| Compound | Space group | Functional | Result |
|---|---|---|---|
| rhombohedral InYTe2 | R3m, no. 160 | mTASK | hole mass (harmonic mean over directions) 0.206 m_e |
| Cu2HgIn2Se3S2 | Cm | hybrid DFT (HSE06) | hole mass (harmonic mean over directions) 0.304 m_e; energy of mixing from Cu2HgIn2S5 and Cu2HgIn2Se5 in the Cm structure 0.587 meV/atom |